Compound & Space group & Case & Theory & Remark & Result \\
\hline
iron(II) fluoride & P42/mnm & - & MACE-MPA-0 (machine-learned potential) & - & polycrystalline shear modulus in the Voigt-Reuss-Hill approximation 27.58 GPa; Hill-averaged Young's modulus 76.01 GPa \\
TaNbO5 & P2/m & -1.5% (100) biaxial strain & CHGNet 0.3.0 (machine-learned potential) & - & average volume per atom 18 Å3/atom \\
La2FeBiO6 & R-3 & - & DFT-PBE & not the ground state & mass density 7.101 g/cm3; ⟨dNN⟩ 2.156 Å; lattice parameter along the a axis 6.053 Å; length of lattice vector c 14.12 Å; ⟨dNN⟩ (Bi site, 6-fold coordination) 2.375 Å \\
C3Si5 & Pmm2 & - & DFT-PBEsol & - & average DOS within approximately ±0.2 eV of the Fermi level 0.245 states/eV per atom \\